DFT results

When HgInGaTe4 (I-4) ((001)-plane biaxial strain: +0.75%) is calculated with LDA, the calculated electronic band gap is 0.46 eV. We ran r2SCAN on PbTiN2 (P-6m2) and found that its net magnetic moment μ is 0.30 μ_B/atom. We ran PBE on ReMoO6 (P21/m) (remark: doubtful: it includes the strain energy of another functional's geometry) and found that its formation energy is -1.69 eV per atom. When ordered Cd0.5Zn0.5S (P3m1) ((0001) biaxial strain, ε∥ = -4.5%, ε⊥ = 0) is calculated with PBE, the E(ε) − E(0) is 42.35 meV per atom and the mean in-plane stress (negative in compression) is -7.174 GPa. When GeZrO3 (I4/m) is calculated with HSE06@PBE, the calculated electronic band gap is 3.04 eV. We ran PET-OMat-S (machine-learned potential) on HfTiV2O8 (Cmm2) and found that its volume is 11.0 Å3/atom. When MgCoTe2 (P-4m2) is calculated with revPBE (remark: not the ground state; doubtful), the bulk elastic modulus is 37 GPa. When Ga6AlP3As4 (R3m) (-3% uniaxial strain along [11-20]) is calculated with r2SCAN, the conduction-band effective mass is 0.29 m0.